Crystal  Space group  System  Functional  Result
InVTe4  No. 10  (001) biaxial strain, ε = +2.25%  PBE+D3(BJ)  longest center-to-vertex distance in the Te coordination polyhedron 2.962 angstrom; (001) out-of-plane strain -1.626 %
Al5GaAs4Sb2  No. 1  +2% (100) biaxial strain, out-of-plane dimension fixed  PBE0@PBE  theoretical E_g (direct) 1.967 eV